Q: What does HSE06 give for CaZn3S2Se2 [Amm2]?
A: The calculated smallest direct gap is 2.202 eV and the hole mass (harmonic mean over directions) is 0.525 m_e.